Simulation summary

MgZnO2 (Pmc21) with Nb on 6.25% of the Zn sites (1.3×10²¹ cm⁻³), ordered alloy, periodic array of neutral dopants, at the undoped r2SCAN lattice, no spin-orbit coupling by HSE06 on r2SCAN geometries (remark: not checked against measurements) => band centre of the majority-spin Nb d states in the conduction band above the VBM 6.37 eV, majority-spin conduction-band Nb d level, bottom relative to E_VBM 6.25 eV, top of the niobium d level, majority spin, in the conduction band, above the valence band edge 6.49 eV, majority-channel occupation of the conduction-band Nb d level 0.0 %, percentage of the majority-spin Nb d level in the conduction band residing on Nb 64 %